Calculations on intermetallic Ta₃Ni₄Pt₂ (I4/mmm) with r2SCAN meta-GGA yield a ΔEf of -0.5 eV atom⁻¹.

With B3LYP, we obtain for Mg2Pt3O8 (R-3m) a calculated electronic band gap of 3.8 eV.

With r2SCAN meta-GGA, we obtain for CsBaBiTeO₆ (F4̄3m) an average volume per atom of 16 Å^3/atom.

Calculations on SrPb₄Bi₅Cu₅O₁₀Se₅ (P4/n) with r2SCAN meta-GGA yield a bulk modulus B0 of 41 GPa.

Calculations on InBO₃ (R32) with r2SCAN meta-GGA yield a theoretical density of 5.24 g/cc, an E_hull (compound itself excluded from the hull) of 84 meV atom⁻¹ and a crystal binding energy relative to isolated atoms of 5.63 eV atom⁻¹.

With r2SCAN meta-GGA, we obtain for cristobalite-type PON (I2₁2₁2₁) a shear modulus of 60 GPa and a Young's modulus of 133 GPa.

Calculations on K₄Sr₄BiV₃O₁₆ (P1) (element: O) with r2SCAN+U yield a surface V_O formation energy of -0.16 eV.

Calculations on Hf₃C₂S₂ (R3̄m) with r2SCAN meta-GGA yield a calculated electronic band gap of 0.0 eV.

With r2SCAN+rVV10, we obtain for InAl₂Sb₃ (indium aluminum antimonide) (C222) a bulk modulus B0 of 53 GPa.

With r2SCAN+rVV10, we obtain for Mn(SO₄)(SeO₃) (P3̄) an average volume per atom of 12 Å^3/atom.

With r2SCAN meta-GGA, we obtain for LiMo10N12 (P-31m) an average volume per atom of 10 Å^3/atom.

Calculations on K6Li5TlBa5Zn6GeF36 (Cm) with HSE06 hybrid DFT yield a calculated electronic band gap of 5.2 eV.

Calculations on Ir3Si (P4/mbm) with r2SCAN meta-GGA yield a ΔEf of -0.4 eV atom⁻¹. Experiment gives Ir3Si (I4/mcm) a formation enthalpy of -36.7 kcal/mol (298 K).

Calculations on Li₅TlO₄ (lithium thallium oxide) (Pmmn) with r2SCAN meta-GGA yield a ΔEf of -1.6 eV atom⁻¹.

With r2SCAN+rVV10, we obtain for Ba2CBi (C2) a theoretical density of 6.02 g/cc and a crystal binding energy relative to isolated atoms of 4.44 eV atom⁻¹.

With r2SCAN+rVV10, we obtain for a neutral Bi-site vacancy (V_{Bi}) in NaBiS₂ (sodium bismuth sulfide) (Fd3̄m) (Bi-rich conditions) a formation energy of 4.0 eV.

With r2SCAN meta-GGA, we obtain for Sm₂Ni₂Si₂I (P4̄m2) a ⟨γ⟩_Wulff of 0.67 J m⁻², a surface area fraction of the dominant form on the equilibrium crystal shape of 53 %, a flatness of the equilibrium crystal habit of 2.82, a Wulff shape elongation of 1, an equilibrium morphology sphericity of 0.78 and a formation energy E_f of 5 nm NPs of -0.820 eV atom⁻¹.

Calculations on Li2CdGeO4 (Pmn21) with r2SCAN meta-GGA yield a theoretical density of 4.70 g/cc and a crystal binding energy relative to isolated atoms of 4.37 eV atom⁻¹.

Calculations on Ba2CoSbO6 (Amm2) with r2SCAN+U yield a bulk modulus B0 of 119 GPa.

Calculations on Sc2Al2C3 (R-3m) (start: r²SCAN) with GW (G0W0@r2SCAN) yield a calculated electronic band gap of 0.7 eV.

With r2SCAN+U+rVV10, we obtain for Mn₁₃Si₂I₂₄ (P3̄) a shear modulus of 10 GPa and a Young's modulus of 26 GPa.

Calculations on In₃AlAs₄ (indium aluminum arsenide) (I4̄2m) with the study of doping limits (r2SCAN, against HSE06's band edges) yield a p-type Fermi-level pinning energy above the valence-band maximum of -0.36 eV and a depth of the n-type pinning level below the bottom of the conduction band of -0.91 eV.

Calculations on AgInZrS4 (P4122) with r2SCAN+rVV10 yield a magnetization M of 0.0 μ_B/atom.

With r2SCAN+rVV10, we obtain for BSI (Pca21) a bulk modulus B0 of 34 GPa.